DFT (r2SCAN) run on amorphous InGaZnO4 of low density (5.53 g/cm³), O atom (bonded to 2 Ga and 1 Zn; 2.00 Å from the defect) at interstitial H (charge +1; as a hydroxyl; nearest metals Zn at 2.3 Å, Zn at 2.4 Å, In at 2.5 Å, Ga at 2.7 Å and Ga at 3.4 Å) (remark: such values missed their lab check; a learned potential made the glass) finished: quadrupole coupling C_Q of ¹⁷O = 3.92 MHz, field-gradient asymmetry η = 0.64